DFT results

crystal  symmetry  theory  result
BaHfN₂  I-42d  DFT (PBE)  formation energy -1.26 eV/atom
Pb₂Cl₃F  Fmm2  hybrid DFT (HSE06)  net magnetic moment 0.00 μB/atom